Q: What does r2SCAN meta-GGA give for the SrV3O8(110) surface (C2/m) (9.3 Å thick film)?
A: The electron affinity χ is 4.61 eV.